LuHI2 (P6_3/mmc) (with the lattice vectors of LaHI2) was studied in r²SCAN+D3(BJ), where its hole conductivity effective mass (directional harmonic mean) equals 1.675 m0.